compound & symmetry & case & theory & mean density of states in a window of roughly ±0.4 eV centred on E$_F$ [states/eV per atom] \\
\hline
MgZrAuAg & F-43m & neutral Zr-on-Mg antisite, 32-atom cell & r²SCAN & 0.554 \\